Within LC-ωPBE-D3(BJ)/SMD//B3LYP-D4, the aqueous cleavage of the Si-O bond of Si-OH at a bridgehead of the cage Si(OSiH2O)3SiH (a cluster model of SiO2) by water (helped by H3PO4) (3 further explicit waters, etchant at 1 mol/L, an alternative to the lowest path found, associative path) (remark: this method missed its lab check) is found to have an activation free energy at 25 °C (largest rise from the reactants or any earlier minimum) of 78.7 kJ mol⁻¹.

initially bare Ag(111), after adsorbing 1.2 S per nm² (0.86 nm² cell) was studied in r2SCAN+rVV10 (remark: from a provisional projection), where its average per-bond ICOHP of a 3-fold silver-coordinated sulfur adatom at an fcc site (S–Ag bonds) equals -1.93 eV and its avg. S-Ag ICOBI bond order (fcc hollow, added S bonded to 3 Ag) equals 0.34.